First-principles data

Crystal & Method & Remark & E_form (neutral, from O2 gas) [eV] \\
\hline
oxygen adatom defect on an unsupported 2H-MoS2 monolayer with 4% in-plane biaxial tensile strain & r²SCAN+rVV10 & not checked against measurements & -0.66 \\